Calculated properties

compound	symmetry	case	functional	tensile surface stress τ averaged over in-plane directions [N/m]
Ba2Si (dibarium silicide)	Pnma	(100)-oriented surface, Ba termination above Ba	r2SCAN meta-GGA	0.9
Mg13Co	C2/m	(110) surface, ending in Mg over Mg, Mg and 2 Mg	r2SCAN meta-GGA	0.9